First-principles data

formula & space group & case & method & result \\
\hline
orthorhombic silicon carbodiimide nitride (Si$_2$CN$_4$) & No. 41 & rhodium substituting for carbon & r2SCAN & Bader charge of the Rh atom in charge state +1 1.21 e; Bader charge of the Rh atom in charge state -2 0.83 e; Bader charge of the Rh atom in charge state -3 0.69 e; Bader charge of the Rh atom in charge state -4 0.76 e \\
monoclinic As2Se3 & P21/c & Rh on As's site, on the 4e site with 3 Se neighbours at a mean 2.42 Å & r2SCAN+rVV10 & Bader charge of the Rh atom in charge state 0 0.32 e; Bader charge of the Rh atom in charge state -1 0.28 e; Bader charge of the Rh atom in charge state -3 0.09 e; Bader charge of the Rh atom in charge state -4 0.04 e \\